Mn-Ru-Al compound MnRu6Al in P4/mmm / PET-OMat-S (machine-learned potential) (remark: without LO-TO splitting) / ω_max(Γ): 287 1/cm